Task: estimate the PET-OMAD-S+D3(BJ) (machine-learned potential) result for magnesium metasilicate (C2/m) ((001) plane strained biaxially by +2.4%).
Answer: strain energy per atom 10.73 meV per atom and half-trace of the in-plane stress tensor (compression negative) 6.835 GPa

Task: estimate the PET-MAD-S 1.6 (machine-learned potential) result for InGa2P2As (I-4m2) (at 2 GPa) (remark: without LO-TO splitting).
Answer: highest phonon wavenumber at q = 0 (without LO–TO splitting) 355 cm-1

Task: estimate the PBEsol+DMFT result for ScMnFe3Co (R3m).
Answer: largest screened d-shell local moment in the paramagnetic phase 3.705 μ_B and largest instantaneous d-electron local moment 3.831 μ_B

Task: estimate the GGA-PBEsol result for Ca2SiO4 (P21/m).
Answer: Voigt–Reuss–Hill shear modulus 40.79 GPa, Young's modulus E in the Hill approximation 108.4 GPa, E − E(Pnma) 38.10 meV per atom, Hill-averaged Poisson ratio 0.329 and polycrystalline longitudinal sound velocity 7.127 km s⁻¹
In the lab, Ca2SiO4 (phase not stated) shows a Young's modulus of 140 GPa.

Q: What does HISS give for SbRh3 (Pm-3m) (+1.2% biaxial strain in the (001) plane)?
A: The wavenumber of the lowest-lying optical phonon at the Brillouin zone centre (negative if imaginary) is 121.5 cm-1.

Q: What does r²SCAN give for W3NbC4 (Cmm2)?
A: The volumetric mass density is 13.46 g/cm3, the average nearest-neighbor distance ⟨dNN⟩ is 2.196 Å, the length of lattice vector a is 5.690 Å, the unit-cell edge length b is 5.890 Å, the unit-cell edge length c is 5.097 Å and the avg. NN distance at the Nb site (6 neighbors) is 2.236 Å.

Q: What does r²SCAN give for ordered PtSe0.5S0.5 (Fmmm) (uniaxial strain ∥ [100]: -1.5%)?
A: The volume per atom is 20.0 Å³ per atom.

Q: What does r²SCAN give for Ba3Sc2Cu2O5S2 (I4/mmm) (uniaxial strain ∥ [001]: -2.25%) (remark: without LO-TO splitting)?
A: The highest phonon wavenumber at q = 0 (without LO–TO splitting) is 731 cm-1.

Task: estimate the r²SCAN result for YAu2Si2 (I4/mmm).
Answer: length of lattice vector a 4.245 Å, unit-cell edge length c 10.19 Å, volumetric mass density 9.746 g/cm3, average nearest-neighbor distance ⟨dNN⟩ 2.576 Å, minimum first-shell distance around Y 3.212 Å and distance from Y to its farthest first-shell neighbor 3.317 Å
As measured, it has a = 4.23, c = 10.18 Å (ThCr2Si2 type, X-ray powder diffraction).

Task: estimate the r²SCAN result for Hg2Zn (P-3m1) (remark: doubtful: it relaxed to a cell whose proportions differ from the given one's by over 8%).
Answer: volume per atom 22.0 Å³ per atom

Q: What does r2SCAN+D3(BJ) give for ThSe2Cl2 (C2/m) (remark: without LO-TO splitting)?
A: The highest phonon wavenumber at q = 0 (without LO–TO splitting) is 294 cm-1.

Q: What does HISS give for Ga3AlP3Sb (R3m)?
A: The volume per atom is 22.0 Å³ per atom.